Simulation summary

At the PBE0 level, a vacancy of O next to interstitial H in theta-Al2O3 (C2/m) (remark: the atom fills the vacancy) shows a transition level above valence band (+3/+1) of 2.30 eV and a transition level above valence band (+1/-1) of 5.80 eV.
According to hybrid DFT (HSE06), the Cl-Mg pair (Cl$_\text{C}$–Mg$_\text{Si}$) in 4H-carborundum (remark: shallow levels aren't counted) has a highest stable charge of 1 e and a lowest stable charge of -1 e.
At the r²SCAN+rVV10 with HSE06 band edges level, a F-on-S antisite defect in AsSF (P2$_{1}$/m) (in the growth environment that most promotes this defect) shows a formation energy with Fermi level at valence band top (charge +1) of 0.37 eV, a formation energy with Fermi level at valence band top (charge 0) of 1.20 eV and a formation energy with Fermi level at valence band top (charge -1) of 3.28 eV.
According to hybrid DFT (HSE06), a random alloy of V0.25Ga1.75O3 (R-3c) has a calculated band gap of 3.08 eV.
According to hybrid DFT (HSE06), a (110)-oriented surface of cadmium zinc selenide (CdZn$_{3}$Se$_{4}$) (P-43m) (Se-terminated, with 2 Zn beneath, from the bulk band edges) has an electron affinity of 4.23 eV.
At the r²SCAN+rVV10 level, CrPTeS$_{3}$ (C2/m) shows a layer electron affinity of 4.71 eV, a layer thickness between outermost nuclei of 3.63 Å, a layer spacing in the crystal of 6.24 Å and a shortest contact between layers of 3.74 Å.
At the DFT (r2SCAN) level, the (10-11) surface of La3Pd4 (R-3) (ending in La over Pd) shows a work function of 2.81 eV.
According to r²SCAN with HSE06 band edges, a vacant N site in Ba$_{3}$NF$_{3}$ (P2$_{1}$/m) (reservoirs: phases into which the host would decompose) (remark: further charges may be stable) has a formation energy with Fermi level at valence band top (charge +3) of -1.79 eV, a formation energy with Fermi level at valence band top (charge +2) of -1.75 eV and a formation energy with Fermi level at valence band top (charge +1) of -0.26 eV.
According to RPA+ on r²SCAN's orbitals, La$_\text{i}$ migration in gallium monoarsenide (q = +3) has a migration barrier (in all three dimensions) of 1.28 eV.
At the DFT (r2SCAN) level, a (111)-oriented surface of thiospinel CuTi$_{2}$S$_{4}$ (Fd-3m) (Cu-terminated, with 4 S beneath) shows a work function of 5.49 eV.
At the DFT (r2SCAN) level, calcium titanium oxide (Ca$_{2}$TiO$_{4}$) (Pnma) shows a formation energy of -3.39 eV/atom.
According to hybrid DFT (HSE06), the O self-interstitial in indium orthovanadate-V (remark: further charges may be stable) has a transition level above valence band (+3/+2) of 0.63 eV, a transition level below conduction band (+3/+2) of 2.41 eV, a transition level above valence band (+2/0) of 1.13 eV, a transition level below conduction band (+2/0) of 1.90 eV, a transition level above valence band (0/-2) of 2.54 eV and a transition level below conduction band (0/-2) of 0.50 eV.
According to DFT (r2SCAN), wurtzite-kesterite Ag$_{2}$ZnSiS$_{4}$ has a formation energy of -0.61 eV/atom.
At the r²SCAN+rVV10 level, Cr in dilute solid solution in Sb$_{4}$Te$_{3}$ (R-3m) (remark: it replaces Sb; with a chemical potential of 0.0 eV for the replaced atom) shows a heat of solution from its element of -0.51 eV.
According to DFT (r2SCAN), the (110) surface of HoH2 (Fm-3m) (ending in half a plane of HoH2 over HoH2) has a work function of 2.11 eV.
According to DFT (r2SCAN), a (10-11)-oriented surface of Sc$_{10}$Ge$_{6}$C (P-31m) (Sc-terminated, with Ge beneath) has a surface energy of 1.47 J/m2.